Computed values

r²SCAN predicts that rock-salt SnAs [Fm-3m] (+2% uniaxial strain along [001], other dimensions held) has a DOS within ~0.2 eV of E_F of 0.313 states/eV per atom, a Fermi velocity averaged over the Fermi surface of 14.89 10⁵ m/s, a free-carrier plasma energy averaged over all directions of 8.693 eV, a bare in-plane plasma frequency ω_p,ab of 8.790 eV, a Drude plasma energy ħω_p along the c axis of 8.495 eV and a product of resistivity and electron mean free path, averaged over directions of 9.687 10⁻¹⁶ Ω m².
SCC-DFTB (tight binding) predicts that metallic silver ([110], [001] shear strain component = +1.5%) has a DOS within ~0.2 eV of E_F of 0.337 states/eV per atom, a Fermi velocity averaged over the Fermi surface of 11.65 10⁵ m/s, an energy relative to the unstrained structure of -0.069 meV atom⁻¹ and a τ_shear of 0.099 GPa.
GGA-PBEsol predicts that AlBP2 [P3m1] has an elastic stiffness constant C33 of 303.2 GPa, an elastic stiffness constant C44 of 54.86 GPa, a VRH Poisson's ratio of 0.228, a Vickers hardness H_V from an empirical formula of 10.87 GPa, a polycrystalline P-wave velocity of 8.820 km s⁻¹ and a v_t (polycrystal) of 5.235 km s⁻¹.
PET-OMat-S (machine-learned potential) predicts that NbMoRhAl [P4mm, #99] has a formation energy from the elements of -0.34 eV atom⁻¹.